First-principles data

According to r2SCAN with a full core hole, an O atom (neighbours Ga at 1.85 Å (which has 4 O), Ga at 1.88 Å (5 O), Zn at 1.94 Å (4 O)) in a-InGaZnO4 (cooling rate 3 K/ps) (pristine structure from quench run 1, 1 eV line broadening, absolute energy scale set by the measured peak of ZnO) (remark: such values missed their lab check; a learned potential made the glass) has an onset of the O K-edge absorption (where the cross-section reaches 0.25 Mb) of 532.79 eV, a centroid of the O K-edge absorption (over 528 to 548 eV) of 538.51 eV, a peak energy of the O K-edge absorption (1st of 2 peaks) of 535.2 eV and a peak energy of the O K-edge absorption (2nd of 2 peaks) of 545.0 eV.